rev-vdW-DF2 predicts that GaS (space group R-3m, no. 166) has a hole mass (harmonic mean over directions) of 0.374 m_e.
r2SCAN+D3(BJ) gives Li2TeCl6 (space group P-31m, no. 162) (P-31m order with 33% unlike pairs) a computed band gap of 0.00 eV.
r2SCAN+D3(BJ) predicts that ScSiS3 (space group P-31m) has a shear modulus (Hill average) of 21.08 GPa, a Young's modulus (Hill average) of 52.58 GPa, an elastic constant C11 of 126.1 GPa, an elastic constant C12 of 29.67 GPa and an elastic constant C13 of 8.05 GPa.
r2SCAN-L gives Ag7Ga2 (space group P-3m1) a density of states within about 0.2 eV of the Fermi level of 0.285 states/eV per atom.
r2SCAN meta-GGA gives TiNb3CN3 (space group P3m1, no. 156) a volume of 10.7 Å³ per atom.
r2SCAN meta-GGA gives Sn3Ge7Si2 (space group Cm, no. 8) a shortest distance from Ge to its first shell of neighbours of 2.400 Å and a longest distance from Ge to its first shell of neighbours of 2.658 Å.
r2SCAN meta-GGA gives Al7P6Sb (space group Cm, no. 8) (+1.5% uniaxial strain along [010]) a longest distance from P to its first shell of neighbours of 2.405 Å and a mean transverse strain of -0.377 %.
DFT-LDA gives Mg2MnCl6 (space group C2/m, no. 12) (spins ferromagnetic) (remark: doubtful) a hole mass (harmonic mean over directions) of 1.567 m_e.